Computed values

DFT-r2SCAN predicts that Ir (fcc) sigma-3 (112)[1-10] symmetric tilt grain boundary containing Sn (most stable solute configuration, Γ = 1/0.72 atoms/nm²) has a nearest Ir neighbour distance from the Sn solute of 2.65 Å, a q_Bader of the Sn solute of 1.11 e and a Voronoi polyhedral volume of the Sn solute atom of 16.3 Å^3.